| compound | case | functional | remark | 0 K thermochemical threshold energy [eV] |
|---|---|---|---|---|
| gas-phase dissociative ionization e⁻ + NiCl2(cod) → NiCl2⁺ + cod + 2 e⁻ | cod: 1,5-cyclooctadiene | ωB97M-V//ωB97X-D3(BJ) | not checked against measurements; a ground state's spin is unsure; spin-contaminated | 12.65 |
| H-loss channel forming AlH₂(PH₃)⁻ in DEA to gaseous AlH₃(PH₃) | - | PBE0-D3(BJ)//ωB97X-D3(BJ) | not checked against measurements | 2.57 |
| electron ionization of gaseous IrCl(OH) with neutral loss of IrCl to leave OH⁺ and 2 free electrons | - | CCSD(T)//ωB97X-D3(BJ) | not checked against measurements | 16.79 |
| electron-induced heterolytic cleavage SiF₃O → SiOF₂⁺ + F⁻ in the gas phase | - | r²SCAN-D4//ωB97X-D3(BJ) | not checked against measurements | 12.49 |
| gas-phase dissociative ionization e⁻ + GeH3(OSiMe3) → GeH2(OSiMe3)⁺ + H + 2 e⁻ | - | ωB97M-V//ωB97X-D3(BJ) | not checked against measurements | 10.48 |
| gas-phase ion-pair formation e⁻ + ZnPh2 → ZnPh⁺ + Ph⁻ + e⁻ | - | B2GP-PLYP-D3(BJ)//ωB97X-D3(BJ) | not checked against measurements | 9.60 |
| electron ionization of gaseous SiCl₂(NH₂) with neutral loss of SiCl₂ to leave NH₂⁺ and 2 free electrons | - | ωB97M-V//ωB97X-D3(BJ) | not checked against measurements | 13.72 |
| gas-phase dissociative ionization e⁻ + W(iPr)Cl5 → WCl5⁺ + iPr + 2 e⁻ | - | PBE0-D3(BJ)//ωB97X-D3(BJ) | not checked against measurements | 9.30 |
| gas-phase EI fragmentation pathway PHCl + e⁻ → PH + Cl⁺ + 2e⁻ | - | B2GP-PLYP-D3(BJ)//ωB97X-D3(BJ) | not checked against measurements | 16.13 |
| gas-phase dissociative ionization e⁻ + acac → CH3C(O)CHCO⁺ + CH3 + 2 e⁻ | parent molecule: the neutral radical of the acetylacetonato ligand | ωB97M-V//ωB97X-D3(BJ) | not checked against measurements | 10.70 |
| the gas-phase dissociative electron attachment e⁻ + AlCl3(NMe3) → AlCl2(NMe3) + Cl⁻ | - | B2GP-PLYP-D3(BJ)//ωB97X-D3(BJ) | not checked against measurements | 1.87 |
| gas-phase dissociative electron attachment e⁻ + nPr → CH3CH2CH⁻ + H | parent molecule: propyl radical | B2GP-PLYP-D3(BJ)//ωB97X-D3(BJ) | not checked against measurements | 4.10 |
| the gas-phase dissociative electron attachment e⁻ + TiCl3(OiPr) → TiCl2(OiPr) + Cl⁻ | - | r²SCAN-D4//ωB97X-D3(BJ) | not checked against measurements | 0.74 |
| dissociative electron ionisation of an isolated TaO(NH₂)₂ molecule into TaO(NH₂)⁺, neutral NH₂ and 2 outgoing electrons | - | B2GP-PLYP-D3(BJ)//ωB97X-D3(BJ) | not checked against measurements | 11.73 |
| gas-phase dissociative electron attachment e⁻ + AlMe(NMe2) → Al(NMe2) + CH3⁻ | - | ωB97M-V//ωB97X-D3(BJ) | not checked against measurements | 1.48 |
| gas-phase ion-pair formation e⁻ + BiMe2 → BiMe⁺ + CH3⁻ + e⁻ | - | B2GP-PLYP-D3(BJ)//ωB97X-D3(BJ) | not checked against measurements | 9.20 |
| gas-phase dissociative ionization e⁻ + SnMe3(NHMe) → SnMe2(NHMe)⁺ + CH3 + 2 e⁻ | - | ωB97M-V//ωB97X-D3(BJ) | not checked against measurements | 8.92 |
| the gas-phase ion-pair formation e⁻ + Al(NEtMe2) → Al⁻ + NEtMe2⁺ + e⁻ | - | ωB97M-V//ωB97X-D3(BJ) | not checked against measurements | 7.86 |
| the gas-phase dissociative electron attachment e⁻ + AlMe2(iBu) → AlMe2⁻ + iBu | - | r²SCAN-D4//ωB97X-D3(BJ) | not checked against measurements | 2.34 |
| the gas-phase ion-pair formation e⁻ + CH2SiMe3 → SiMe3⁺ + CH2⁻ + e⁻ | parent molecule: trimethylsilylmethyl radical | B2GP-PLYP-D3(BJ)//ωB97X-D3(BJ) | not checked against measurements | 9.91 |
| gas-phase dissociative ionization e⁻ + AlH(OMe) → Al(OMe)⁺ + H + 2 e⁻ | - | ωB97M-V//ωB97X-D3(BJ) | not checked against measurements | 10.12 |
| gas-phase dissociative ionization e⁻ + CaMe2 → CaMe + CH3⁺ + 2 e⁻ | - | PBE0-D3(BJ)//ωB97X-D3(BJ) | not checked against measurements | 11.99 |
| electron-induced heterolytic cleavage CoOBr → CoBr⁺ + O⁻ in the gas phase | - | r²SCAN-D4//ωB97X-D3(BJ) | not checked against measurements; an electronic state is unsure | 11.72 |
| the gas-phase dissociative electron attachment e⁻ + GaCl(OEt) → GaCl⁻ + OEt | - | ωB97M-V//ωB97X-D3(BJ) | not checked against measurements; a structure keeps a stray imaginary mode | 1.18 |
| gas-phase dissociative electron attachment e⁻ + IrCp(CO)(NCMe) → IrCp(CO)⁻ + MeCN | NCMe: acetonitrile | PBE0-D3(BJ)//ωB97X-D3(BJ) | not checked against measurements | 0.17 |
| gas-phase dissociative ionization e⁻ + ZrCl(NMe2)2 → ZrCl(NMe2)⁺ + NMe2 + 2 e⁻ | - | B2GP-PLYP-D3(BJ)//ωB97X-D3(BJ) | not checked against measurements | 10.26 |
| gas-phase dissociative electron attachment e⁻ + TiCp(NH2)2 → Ti(NH2)2⁻ + Cp | - | ωB97M-V//ωB97X-D3(BJ) | not checked against measurements | 3.79 |
| F-loss channel forming MoOCl⁻ in DEA to gaseous MoOFCl | - | CCSD(T)//ωB97X-D3(BJ) | not checked against measurements; some of this molecule's thresholds have a large triples correction; a ground state's spin is unsure | 4.08 |
| electron ionization of gaseous Ta(OH)₂ with neutral loss of Ta(OH) to leave OH⁺ and 2 free electrons | - | r²SCAN-D4//ωB97X-D3(BJ) | not checked against measurements; a ground state's spin is unsure | 19.05 |
| gas-phase dissociative electron attachment e⁻ + GeEtCl → GeCl + C2H5⁻ | - | CCSD(T)//ωB97X-D3(BJ) | not checked against measurements | 2.80 |
| gas-phase dissociative electron attachment e⁻ + GeCl2(NMe3) → GeCl(NMe3) + Cl⁻ | - | B2GP-PLYP-D3(BJ)//ωB97X-D3(BJ) | not checked against measurements | 0.64 |
| gas-phase dissociative ionization e⁻ + SiH3(OiPr) → SiH3 + OiPr⁺ (rearranged) + 2 e⁻ | - | PBE0-D3(BJ)//ωB97X-D3(BJ) | not checked against measurements | 10.12 |